First-principles data

Calculations on tetragonal Co₇Al₄Te₂ in P4mm, No. 99 with DFT-r2SCAN yield a mass per unit volume of 7.11 g/cm3, a decomposition energy (negative if stable) of 117 meV atom⁻¹, a cohesive energy of the solid of 4.25 eV/atom and a density of states at the Fermi energy of 0.37 per eV per atom.
With r2SCAN+rVV10, we obtain for monoclinic LaAl₃O₆ in C2/c, No. 15 a mass per unit volume of 4.06 g/cm3, a decomposition energy (negative if stable) of 138 meV atom⁻¹ and a cohesive energy of the solid of 6.64 eV/atom.
Calculations on tetragonal Mn₂Co₅Si₁₂ in I4/mmm, No. 139 with DFT-r2SCAN yield a mass per unit volume of 5.25 g/cm3, a decomposition energy (negative if stable) of 42 meV atom⁻¹, a cohesive energy of the solid of 4.88 eV/atom and a density of states at the Fermi energy of 0.33 per eV per atom.
Calculations on rhombohedral Hf₃N₂ in R3m, No. 160 with DFT-r2SCAN yield a mass per unit volume of 13.46 g/cm3, a decomposition energy (negative if stable) of 107 meV atom⁻¹, a cohesive energy of the solid of 7.23 eV/atom and a density of states at the Fermi energy of 0.48 per eV per atom.
With DFT-r2SCAN, we obtain for trigonal Sc₅Hf₆N₁₂ in P-3m1, No. 164 a mass per unit volume of 9.01 g/cm3, a decomposition energy (negative if stable) of 84 meV atom⁻¹, a cohesive energy of the solid of 7.02 eV/atom and a density of states at the Fermi energy of 0.14 per eV per atom.
With DFT-r2SCAN, we obtain for Li2Al7O2N6F in I-4m2 a mass per unit volume of 3.04 g/cm3, a decomposition energy (negative if stable) of 38 meV atom⁻¹ and a cohesive energy of the solid of 5.59 eV/atom.
With DFT-r2SCAN, we obtain for Ti3Ge3Sb2As in P4/nmm a mass per unit volume of 6.94 g/cm3, a decomposition energy (negative if stable) of 54 meV atom⁻¹, a cohesive energy of the solid of 4.22 eV/atom and a density of states at the Fermi energy of 0.39 per eV per atom.
Calculations on cubic KYPt₄ in F-43m, No. 216 with DFT-r2SCAN yield a mass per unit volume of 13.28 g/cm3, a cohesive energy of the solid of 5.35 eV/atom and a density of states at the Fermi energy of 0.797 per eV per atom.
With r2SCAN+rVV10, we obtain for monoclinic Sr₃Sn₂Se₅ in C2/m, No. 12 a mass per unit volume of 5.09 g/cm3, a decomposition energy (negative if stable) of 40 meV atom⁻¹ and a cohesive energy of the solid of 4.21 eV/atom.
With DFT-r2SCAN, we obtain for monoclinic Na₂Ca(O₂)₂ in C2/c, No. 15 a mass per unit volume of 2.81 g/cm3, a decomposition energy (negative if stable) of 62 meV atom⁻¹ and a cohesive energy of the solid of 3.79 eV/atom.
With DFT-r2SCAN, we obtain for orthorhombic Ba₂VS₄ in Pnma, No. 62 a mass per unit volume of 3.98 g/cm3, a decomposition energy (negative if stable) of 17 meV atom⁻¹ and a cohesive energy of the solid of 4.83 eV/atom.
With r2SCAN+rVV10, we obtain for cubic HgSn₈Se₈ in P2₁3, No. 198 (nonmagnetic calculation) a mass per unit volume of 5.98 g/cm3 and a cohesive energy of the solid of 3.32 eV/atom.
Calculations on cubic Cu₇Ga₈ in Pm-3m, No. 221 with DFT-r2SCAN yield a mass per unit volume of 7.95 g/cm3, a cohesive energy of the solid of 3.31 eV/atom and a density of states at the Fermi energy of 0.276 per eV per atom.
With DFT-r2SCAN, we obtain for hexagonal Ti₄Nb₂SnB₁₀S₂ in P-6m2, No. 187 a mass per unit volume of 5.33 g/cm3, a cohesive energy of the solid of 6.40 eV/atom and a density of states at the Fermi energy of 0.256 per eV per atom.
Calculations on orthorhombic GdCuMg₁₄Se₁₆ in Fmm2, No. 42 with DFT-r2SCAN yield a mass per unit volume of 4.53 g/cm3.
Calculations on trigonal ScZr₂N₃ in P-3m1, No. 164 with DFT-r2SCAN yield a mass per unit volume of 6.30 g/cm3, a decomposition energy (negative if stable) of 12 meV atom⁻¹, a cohesive energy of the solid of 7.00 eV/atom and a density of states at the Fermi energy of 0.26 per eV per atom.
With DFT-r2SCAN, we obtain for tetragonal Ni₂Cu₇Be₈Sn in P4/nmm, No. 129 a mass per unit volume of 6.58 g/cm3, a decomposition energy (negative if stable) of 37 meV atom⁻¹, a cohesive energy of the solid of 4.04 eV/atom and a density of states at the Fermi energy of 0.30 per eV per atom.
Calculations on Ba3SrZr2Nb2O12 in R-3 with DFT-r2SCAN yield a mass per unit volume of 5.90 g/cm3, a decomposition energy (negative if stable) of 104 meV atom⁻¹ and a cohesive energy of the solid of 6.56 eV/atom.
Calculations on rhombohedral BaPdCl₆ in R-3, No. 148 with DFT-r2SCAN yield a mass per unit volume of 3.77 g/cm3, a decomposition energy (negative if stable) of 36 meV atom⁻¹ and a cohesive energy of the solid of 3.18 eV/atom.
With DFT-r2SCAN, we obtain for triclinic Ca₂PbHfSi₂O₁₀ in P-1, No. 2 a mass per unit volume of 5.50 g/cm3, a decomposition energy (negative if stable) of 4 meV atom⁻¹ and a cohesive energy of the solid of 6.13 eV/atom.
With DFT-r2SCAN, we obtain for RbCu2VSeS3 in Ama2 a mass per unit volume of 3.83 g/cm3, a decomposition energy (negative if stable) of 5 meV atom⁻¹ and a cohesive energy of the solid of 4.01 eV/atom.
With r2SCAN+U, we obtain for monoclinic Li₄Bi₂WO₁₀ in Pc, No. 7 a mass per unit volume of 6.59 g/cm3 and a decomposition energy (negative if stable) of 59 meV atom⁻¹.
Calculations on Nd2Ir2O7 in Fd-3m with DFT-r2SCAN yield a mass per unit volume of 9.29 g/cm3, a decomposition energy (negative if stable) of -1 meV atom⁻¹ and a density of states at the Fermi energy of 0.20 per eV per atom.
With DFT-r2SCAN, we obtain for orthorhombic RhNbO₄ in Pca2₁, No. 29 a mass per unit volume of 6.50 g/cm3, a decomposition energy (negative if stable) of 26 meV atom⁻¹ and a cohesive energy of the solid of 5.91 eV/atom.
With DFT-r2SCAN, we obtain for RuZnSn in Cmcm a mass per unit volume of 9.79 g/cm3, a decomposition energy (negative if stable) of 155 meV atom⁻¹, a cohesive energy of the solid of 3.69 eV/atom and a density of states at the Fermi energy of 0.28 per eV per atom.
Calculations on hexagonal Ho₃CuSiSe₇ in P6₃, No. 173 with DFT-r2SCAN yield a mass per unit volume of 6.90 g/cm3 and a decomposition energy (negative if stable) of 10 meV atom⁻¹.
With r2SCAN+rVV10, we obtain for Zn4Be12Se15 in I-43m a mass per unit volume of 4.69 g/cm3, a decomposition energy (negative if stable) of 45 meV atom⁻¹ and a cohesive energy of the solid of 3.87 eV/atom.
Calculations on La4GeS2 in Cmcm with DFT-r2SCAN yield a mass per unit volume of 5.67 g/cm3, a decomposition energy (negative if stable) of 55 meV atom⁻¹, a cohesive energy of the solid of 5.32 eV/atom and a density of states at the Fermi energy of 0.65 per eV per atom.
With r2SCAN+rVV10, we obtain for tetragonal Sr₇Pb₂B₂N₄ in P4/nmm, No. 129 a mass per unit volume of 5.05 g/cm3, a decomposition energy (negative if stable) of 127 meV atom⁻¹, a cohesive energy of the solid of 4.39 eV/atom and a density of states at the Fermi energy of 0.15 per eV per atom.
Calculations on triclinic RaMo₆O₁₂ in P1, No. 1 with DFT-HSE06 yield a mass per unit volume of 7.17 g/cm3 and a decomposition energy (negative if stable) of 42 meV atom⁻¹.
Calculations on tetragonal KIr₄Zn₂As₂ in P4/mmm, No. 123 with DFT-r2SCAN yield a mass per unit volume of 11.18 g/cm3, a decomposition energy (negative if stable) of 101 meV atom⁻¹, a cohesive energy of the solid of 4.53 eV/atom and a density of states at the Fermi energy of 0.42 per eV per atom.
Calculations on tetragonal KThMg₂P₂N in P4/nmm, No. 129 with r2SCAN+rVV10 yield a mass per unit volume of 4.45 g/cm3, a decomposition energy (negative if stable) of 3 meV atom⁻¹ and a cohesive energy of the solid of 4.45 eV/atom.